Calculated properties

## an extra He atom in amorphous Ti35Si22N43, mean over cells
DFT (r2SCAN) results
remark: not checked against measurements; a learned potential made the glass
zero-point correction to the activation energy of permeation (from He gas): 0.08 eV